DFT results

Task: estimate the GGA-PBEsol result for the (0001) surface of InAlTe3 [R-3] (6.5 Å film).
Answer: computed smallest direct gap 0.603 eV

Q: What does HSEsol give for Th2SeS5 [Pm]?
A: The computed smallest direct gap is 2.689 eV.